Calculations on the gas-phase reaction RuCp2 + H2O → RuCp(OH) + CpH with transition-state theory on CCSD(T)//PBE0-D3(BJ) (remark: not checked against measurements; the saddle lies below the separated products; the barrier from the reactants' complex may be much higher) yield a lg(k′/s⁻¹) at 200 °C and 100 Pa coreactant partial pressure, pseudo-first-order of -21.2, a lg(k′/s⁻¹) at 300 °C and 100 Pa coreactant partial pressure, pseudo-first-order of -16.8 and a lg(k′/s⁻¹) at 400 °C and 100 Pa coreactant partial pressure, pseudo-first-order of -13.7.
With transition-state theory on CCSD(T)//PBE0-D3(BJ), we obtain for the gas-phase reaction ReF6 + NH3 → ReF5(NH2) + HF (remark: not checked against measurements; spin-orbit coupling is treated only roughly; the barrier from the reactants' complex may be much higher) a lg(k′/s⁻¹) at 200 °C and 100 Pa coreactant partial pressure, pseudo-first-order of -5.5, a lg(k′/s⁻¹) at 300 °C and 100 Pa coreactant partial pressure, pseudo-first-order of -4.2 and a lg(k′/s⁻¹) at 400 °C and 100 Pa coreactant partial pressure, pseudo-first-order of -3.2.
Calculations on the gas-phase reaction Hf(OMe)4 + HF → HfF(OMe)3 + MeOH with transition-state theory on ωB97M-V//PBE0-D3(BJ) (remark: not checked against measurements; the reactants first form a complex; the barrier from the reactants' complex may be much higher) yield a lg(k′/s⁻¹) at 400 °C and 100 Pa coreactant partial pressure, pseudo-first-order of 6.5.
With transition-state theory on PBE0-D3(BJ), we obtain for the gas-phase reaction Al(iBu)3 + NH3 → Al(iBu)2(NH2) + isobutane (remark: not checked against measurements; the barrier from the reactants' complex may be much higher) a lg(k′/s⁻¹) at 200 °C and 100 Pa coreactant partial pressure, pseudo-first-order of 1.5, a lg(k′/s⁻¹) at 300 °C and 100 Pa coreactant partial pressure, pseudo-first-order of 1.7 and a lg(k′/s⁻¹) at 400 °C and 100 Pa coreactant partial pressure, pseudo-first-order of 1.9.
With transition-state theory on ωB97M-V//PBE0-D3(BJ), we obtain for the gas-phase reaction Ta(NtBu)(NEtMe)3 + NH3 → Ta(NtBu)(NH2)(NEtMe)2 + HNEtMe (remark: not checked against measurements; the barrier from the reactants' complex may be much higher) a lg(k′/s⁻¹) at 200 °C and 100 Pa coreactant partial pressure, pseudo-first-order of -1.9, a lg(k′/s⁻¹) at 300 °C and 100 Pa coreactant partial pressure, pseudo-first-order of -1.3 and a lg(k′/s⁻¹) at 400 °C and 100 Pa coreactant partial pressure, pseudo-first-order of -0.8.
With transition-state theory on ωB97M-V//PBE0-D3(BJ), we obtain for the gas-phase reaction SiMeCl3 + NH3 → SiCl3(NH2) + CH4 (remark: not checked against measurements; the barrier from the reactants' complex may be much higher) a lg(k′/s⁻¹) at 200 °C and 100 Pa coreactant partial pressure, pseudo-first-order of -20.5, a lg(k′/s⁻¹) at 300 °C and 100 Pa coreactant partial pressure, pseudo-first-order of -16.5 and a lg(k′/s⁻¹) at 400 °C and 100 Pa coreactant partial pressure, pseudo-first-order of -13.7.
With transition-state theory on PBE0-D3(BJ), we obtain for the gas-phase reaction WO2I2 + H2 → WO2HI + HI (remark: not checked against measurements) a lg(k′/s⁻¹) at 200 °C and 100 Pa coreactant partial pressure, pseudo-first-order of -10.8, a lg(k′/s⁻¹) at 300 °C and 100 Pa coreactant partial pressure, pseudo-first-order of -8.2 and a lg(k′/s⁻¹) at 400 °C and 100 Pa coreactant partial pressure, pseudo-first-order of -6.4.
With transition-state theory on ωB97M(2)//PBE0-D3(BJ), we obtain for the gas-phase reaction AlMe2Cl + H2O → AlMeCl(OH) + CH4 (remark: not checked against measurements; the reactants first form a complex; the barrier from the reactants' complex may be much higher) a lg(k′/s⁻¹) at 200 °C and 100 Pa coreactant partial pressure, pseudo-first-order of 2.8, a lg(k′/s⁻¹) at 300 °C and 100 Pa coreactant partial pressure, pseudo-first-order of 2.8 and a lg(k′/s⁻¹) at 400 °C and 100 Pa coreactant partial pressure, pseudo-first-order of 2.7.
Calculations on the gas-phase reaction GaMe3 + HF → GaMe2F + CH4 with transition-state theory on r²SCAN-D4//PBE0-D3(BJ) (remark: not checked against measurements; the barrier from the reactants' complex may be much higher) yield a lg(k′/s⁻¹) at 200 °C and 100 Pa coreactant partial pressure, pseudo-first-order of 3.5, a lg(k′/s⁻¹) at 300 °C and 100 Pa coreactant partial pressure, pseudo-first-order of 3.4 and a lg(k′/s⁻¹) at 400 °C and 100 Pa coreactant partial pressure, pseudo-first-order of 3.4.
With transition-state theory on CCSD(T)//PBE0-D3(BJ), we obtain for the gas-phase reaction GeH4 + HF → GeH3F + H2 (remark: not checked against measurements; a structure keeps a stray imaginary mode; the barrier from the reactants' complex may be much higher) a lg(k′/s⁻¹) at 200 °C and 100 Pa coreactant partial pressure, pseudo-first-order of -15.2, a lg(k′/s⁻¹) at 300 °C and 100 Pa coreactant partial pressure, pseudo-first-order of -11.8 and a lg(k′/s⁻¹) at 400 °C and 100 Pa coreactant partial pressure, pseudo-first-order of -9.4.
With transition-state theory on ωB97M-V//PBE0-D3(BJ), we obtain for the gas-phase reaction Ru(EtCp)(dmpd) + NH3 → Ru(EtCp)(NH2) + Hdmpd (dmpd: 2,4-dimethylpentadienyl) (remark: not checked against measurements; the saddle lies below the separated products; the barrier from the reactants' complex may be much higher) a lg(k′/s⁻¹) at 200 °C and 100 Pa coreactant partial pressure, pseudo-first-order of -12.6, a lg(k′/s⁻¹) at 300 °C and 100 Pa coreactant partial pressure, pseudo-first-order of -8.6 and a lg(k′/s⁻¹) at 400 °C and 100 Pa coreactant partial pressure, pseudo-first-order of -6.8.
With transition-state theory on CCSD(T)//PBE0-D3(BJ), we obtain for the gas-phase reaction NiBr2 + SiH4 → NiHBr + SiH3Br (remark: not checked against measurements; the saddle lies below the separated products; the program warned about an electronic state; a large T1 diagnostic; oxidative addition wasn't searched) a lg(k′/s⁻¹) at 200 °C and 100 Pa coreactant partial pressure, pseudo-first-order of -2.2, a lg(k′/s⁻¹) at 300 °C and 100 Pa coreactant partial pressure, pseudo-first-order of -1.0 and a lg(k′/s⁻¹) at 400 °C and 100 Pa coreactant partial pressure, pseudo-first-order of -0.2.
Calculations on the gas-phase reaction GaBr3 + NH3 → GaBr2(NH2) + HBr with transition-state theory on CCSD(T)//ωB97M-V (remark: not checked against measurements; the saddle lies below the separated products; the barrier from the reactants' complex may be much higher) yield a lg(k′/s⁻¹) at 200 °C and 100 Pa coreactant partial pressure, pseudo-first-order of -2.7, a lg(k′/s⁻¹) at 300 °C and 100 Pa coreactant partial pressure, pseudo-first-order of -1.7 and a lg(k′/s⁻¹) at 400 °C and 100 Pa coreactant partial pressure, pseudo-first-order of -1.0.
Calculations on the gas-phase reaction Al(iPr)3 + H2O → Al(iPr)2(OH) + C3H8 with transition-state theory on PBE0-D3(BJ) (remark: not checked against measurements; the reactants first form a complex; the barrier from the reactants' complex may be much higher) yield a lg(k′/s⁻¹) at 200 °C and 100 Pa coreactant partial pressure, pseudo-first-order of 4.4, a lg(k′/s⁻¹) at 300 °C and 100 Pa coreactant partial pressure, pseudo-first-order of 3.9 and a lg(k′/s⁻¹) at 400 °C and 100 Pa coreactant partial pressure, pseudo-first-order of 3.6.
With transition-state theory on ωB97M-V//PBE0-D3(BJ), we obtain for the gas-phase reaction SiH(NMe2)3 + NH3 → Si(NH2)(NMe2)3 + H2 (remark: not checked against measurements; the barrier from the reactants' complex may be much higher) a lg(k′/s⁻¹) at 200 °C and 100 Pa coreactant partial pressure, pseudo-first-order of -16.8, a lg(k′/s⁻¹) at 300 °C and 100 Pa coreactant partial pressure, pseudo-first-order of -13.5 and a lg(k′/s⁻¹) at 400 °C and 100 Pa coreactant partial pressure, pseudo-first-order of -11.1.
With transition-state theory on r²SCAN-D4//PBE0-D3(BJ), we obtain for the gas-phase reaction B(NEt2)3 + H2O → B(NEt2)2(OH) + HNEt2 (remark: not checked against measurements; the barrier from the reactants' complex may be much higher) a lg(k′/s⁻¹) at 200 °C and 100 Pa coreactant partial pressure, pseudo-first-order of -7.9, a lg(k′/s⁻¹) at 300 °C and 100 Pa coreactant partial pressure, pseudo-first-order of -6.0 and a lg(k′/s⁻¹) at 400 °C and 100 Pa coreactant partial pressure, pseudo-first-order of -4.6.
Calculations on the gas-phase reaction SiH2Cl2 + HF → SiHFCl2 + H2 with transition-state theory on ωB97M(2)//PBE0-D3(BJ) (remark: not checked against measurements; the barrier from the reactants' complex may be much higher) yield a lg(k′/s⁻¹) at 200 °C and 100 Pa coreactant partial pressure, pseudo-first-order of -11.2, a lg(k′/s⁻¹) at 300 °C and 100 Pa coreactant partial pressure, pseudo-first-order of -8.7 and a lg(k′/s⁻¹) at 400 °C and 100 Pa coreactant partial pressure, pseudo-first-order of -6.9.
Calculations on the gas-phase reaction TiCp(OMe)3 + NH3 → Ti(NH2)(OMe)3 + CpH with transition-state theory on ωB97M(2)//PBE0-D3(BJ) (remark: not checked against measurements; the barrier from the reactants' complex may be much higher) yield a lg(k′/s⁻¹) at 200 °C and 100 Pa coreactant partial pressure, pseudo-first-order of -12.1, a lg(k′/s⁻¹) at 300 °C and 100 Pa coreactant partial pressure, pseudo-first-order of -9.5 and a lg(k′/s⁻¹) at 400 °C and 100 Pa coreactant partial pressure, pseudo-first-order of -7.7.
Calculations on the gas-phase reaction Rh(MeCp)(chd) + H2 → RhH(chd) + MeCpH (chd: 1,3-cyclohexadiene) with transition-state theory on CCSD(T)//PBE0-D3(BJ) (remark: not checked against measurements; the saddle lies below the separated products; oxidative addition wasn't searched) yield a lg(k′/s⁻¹) at 200 °C and 100 Pa coreactant partial pressure, pseudo-first-order of -17.3, a lg(k′/s⁻¹) at 300 °C and 100 Pa coreactant partial pressure, pseudo-first-order of -12.5 and a lg(k′/s⁻¹) at 400 °C and 100 Pa coreactant partial pressure, pseudo-first-order of -10.0.
With transition-state theory on ωB97M-V//PBE0-D3(BJ), we obtain for the gas-phase reaction Hf(MeCp)2Me(OMe) + HF → Hf(MeCp)MeF(OMe) + MeCpH (remark: not checked against measurements; the barrier from the reactants' complex may be much higher) a lg(k′/s⁻¹) at 200 °C and 100 Pa coreactant partial pressure, pseudo-first-order of -2.8, a lg(k′/s⁻¹) at 300 °C and 100 Pa coreactant partial pressure, pseudo-first-order of -1.9 and a lg(k′/s⁻¹) at 400 °C and 100 Pa coreactant partial pressure, pseudo-first-order of -1.3.
Calculations on the gas-phase reaction MoCl6 + H2O → MoCl5(OH) + HCl with transition-state theory on r²SCAN-D4//PBE0-D3(BJ) (remark: not checked against measurements; the barrier from the reactants' complex may be much higher) yield a lg(k′/s⁻¹) at 200 °C and 100 Pa coreactant partial pressure, pseudo-first-order of -4.1, a lg(k′/s⁻¹) at 300 °C and 100 Pa coreactant partial pressure, pseudo-first-order of -2.8 and a lg(k′/s⁻¹) at 400 °C and 100 Pa coreactant partial pressure, pseudo-first-order of -1.8.
With transition-state theory on CCSD(T)//PBE0-D3(BJ), we obtain for the gas-phase reaction Pd(Me-amd)2 + H2O → Pd(OH)(Me-amd) + HMe-amd (Me-amd: N,N'-dimethylacetamidinato) (remark: not checked against measurements; the saddle lies below the separated products; the barrier from the reactants' complex may be much higher) a lg(k′/s⁻¹) at 200 °C and 100 Pa coreactant partial pressure, pseudo-first-order of -6.7, a lg(k′/s⁻¹) at 300 °C and 100 Pa coreactant partial pressure, pseudo-first-order of -3.8 and a lg(k′/s⁻¹) at 400 °C and 100 Pa coreactant partial pressure, pseudo-first-order of -1.7.
Calculations on the gas-phase reaction SiH2Cl2 + H2O → SiH2Cl(OH) + HCl with transition-state theory on r²SCAN-D4//PBE0-D3(BJ) (remark: not checked against measurements; the barrier from the reactants' complex may be much higher) yield a lg(k′/s⁻¹) at 200 °C and 100 Pa coreactant partial pressure, pseudo-first-order of -2.8, a lg(k′/s⁻¹) at 300 °C and 100 Pa coreactant partial pressure, pseudo-first-order of -1.8 and a lg(k′/s⁻¹) at 400 °C and 100 Pa coreactant partial pressure, pseudo-first-order of -1.1.
Calculations on the gas-phase reaction Ti(NEtMe)4 + H2 → TiH(NEtMe)3 + HNEtMe with transition-state theory on ωB97M-V//PBE0-D3(BJ) (remark: not checked against measurements) yield a lg(k′/s⁻¹) at 200 °C and 100 Pa coreactant partial pressure, pseudo-first-order of -10.5, a lg(k′/s⁻¹) at 300 °C and 100 Pa coreactant partial pressure, pseudo-first-order of -8.1 and a lg(k′/s⁻¹) at 400 °C and 100 Pa coreactant partial pressure, pseudo-first-order of -6.5.
With transition-state theory on ωB97M-V//PBE0-D3(BJ), we obtain for the gas-phase reaction SiH3Me + NH3 → SiH2Me(NH2) + H2 (remark: not checked against measurements; the barrier from the reactants' complex may be much higher) a lg(k′/s⁻¹) at 200 °C and 100 Pa coreactant partial pressure, pseudo-first-order of -15.5, a lg(k′/s⁻¹) at 300 °C and 100 Pa coreactant partial pressure, pseudo-first-order of -12.2 and a lg(k′/s⁻¹) at 400 °C and 100 Pa coreactant partial pressure, pseudo-first-order of -9.9.
Calculations on the gas-phase reaction InMe2(dmp) + H2O → InMe(OH)(dmp) + CH4 (dmp: 3-dimethylaminopropyl) with transition-state theory on CCSD(T)//PBE0-D3(BJ) (remark: not checked against measurements; the barrier from the reactants' complex may be much higher) yield a lg(k′/s⁻¹) at 200 °C and 100 Pa coreactant partial pressure, pseudo-first-order of -5.8, a lg(k′/s⁻¹) at 300 °C and 100 Pa coreactant partial pressure, pseudo-first-order of -4.4 and a lg(k′/s⁻¹) at 400 °C and 100 Pa coreactant partial pressure, pseudo-first-order of -3.4.
With transition-state theory on r²SCAN-D4//PBE0-D3(BJ), we obtain for the gas-phase reaction Co(MeCp)(C2H4)2 + NH3 → Co(NH2)(C2H4)2 + MeCpH (remark: not checked against measurements; the products need a change of spin; the barrier from the reactants' complex may be much higher) a lg(k′/s⁻¹) at 200 °C and 100 Pa coreactant partial pressure, pseudo-first-order of -18.9, a lg(k′/s⁻¹) at 300 °C and 100 Pa coreactant partial pressure, pseudo-first-order of -14.9 and a lg(k′/s⁻¹) at 400 °C and 100 Pa coreactant partial pressure, pseudo-first-order of -12.1.
With transition-state theory on ωB97M(2)//PBE0-D3(BJ), we obtain for the gas-phase reaction Si3H8 + H2O → SiH(SiH3)2(OH) + H2 (remark: not checked against measurements; the barrier from the reactants' complex may be much higher) a lg(k′/s⁻¹) at 200 °C and 100 Pa coreactant partial pressure, pseudo-first-order of -14.6, a lg(k′/s⁻¹) at 300 °C and 100 Pa coreactant partial pressure, pseudo-first-order of -11.5 and a lg(k′/s⁻¹) at 400 °C and 100 Pa coreactant partial pressure, pseudo-first-order of -9.4.
Calculations on the gas-phase reaction Ir(EtCp)(chd) + H2 → IrH(chd) + EtCpH (chd: 1,3-cyclohexadiene) with transition-state theory on ωB97M(2)//PBE0-D3(BJ) (remark: not checked against measurements; the saddle lies below the separated products; oxidative addition wasn't searched) yield a lg(k′/s⁻¹) at 200 °C and 100 Pa coreactant partial pressure, pseudo-first-order of -19.9, a lg(k′/s⁻¹) at 300 °C and 100 Pa coreactant partial pressure, pseudo-first-order of -14.6 and a lg(k′/s⁻¹) at 400 °C and 100 Pa coreactant partial pressure, pseudo-first-order of -10.8.
With transition-state theory on PBE0-D3(BJ), we obtain for the gas-phase reaction SiMe3(NC4H8) + H2O → SiMe3(OH) + pyrrolidine (NC4H8: pyrrolidino) (remark: not checked against measurements; the barrier from the reactants' complex may be much higher) a lg(k′/s⁻¹) at 200 °C and 100 Pa coreactant partial pressure, pseudo-first-order of -6.8, a lg(k′/s⁻¹) at 300 °C and 100 Pa coreactant partial pressure, pseudo-first-order of -5.3 and a lg(k′/s⁻¹) at 400 °C and 100 Pa coreactant partial pressure, pseudo-first-order of -4.2.
With transition-state theory on ωB97M-V//PBE0-D3(BJ), we obtain for the gas-phase reaction RuCp(dmpd) + H2 → Ru(dmpd)H + CpH (dmpd: 2,4-dimethylpentadienyl) (remark: not checked against measurements; the saddle lies below the separated products; oxidative addition wasn't searched) a lg(k′/s⁻¹) at 200 °C and 100 Pa coreactant partial pressure, pseudo-first-order of -22.0, a lg(k′/s⁻¹) at 300 °C and 100 Pa coreactant partial pressure, pseudo-first-order of -16.4 and a lg(k′/s⁻¹) at 400 °C and 100 Pa coreactant partial pressure, pseudo-first-order of -12.5.
Calculations on the gas-phase reaction Mg(OEt)2 + NH3 → Mg(NH2)(OEt) + EtOH with transition-state theory on ωB97M-V//PBE0-D3(BJ) (remark: not checked against measurements; the saddle lies below the separated products; the reactants first form a complex; the barrier from the reactants' complex may be much higher) yield a lg(k′/s⁻¹) at 200 °C and 100 Pa coreactant partial pressure, pseudo-first-order of 2.3, a lg(k′/s⁻¹) at 300 °C and 100 Pa coreactant partial pressure, pseudo-first-order of 3.4 and a lg(k′/s⁻¹) at 400 °C and 100 Pa coreactant partial pressure, pseudo-first-order of 4.2.